First-principles data

r2SCAN run on Ti2IrRhCo2Al2 (space group P-4m2), neutral Al-on-Co antisite (site 1 of 2), 32-atom cell finished: mean radial shift ⟨Δr⟩ of the defect's first neighbours (negative if inward) = 0.064 Å, largest host-atom relaxation distance = 0.068 Å
PBEsol run on Cr3N2 (space group R-3c), neutral N vacancy, 40-atom cell finished: mean radial shift ⟨Δr⟩ of the defect's first neighbours (negative if inward) = -0.056 Å, largest host-atom relaxation distance = 0.086 Å
PBEsol run on SnSi5C2Ge4 (space group #1), neutral antisite Sn on the Ge sublattice (site 2 of 4), 24-atom simulation cell (remark: doubtful: the cells may differ in a second way, such as a distortion that only some of them made, so their differences needn't come from the stated change) finished: mean radial shift ⟨Δr⟩ of the defect's first neighbours (negative if inward) = 0.164 Å, largest host-atom relaxation distance = 0.453 Å
r2SCAN run on YTl2GaI6 (space group R3), neutral Y-on-Tl antisite (site 1 of 2), 30-atom cell finished: mean radial shift ⟨Δr⟩ of the defect's first neighbours (negative if inward) = -0.364 Å, largest host-atom relaxation distance = 0.729 Å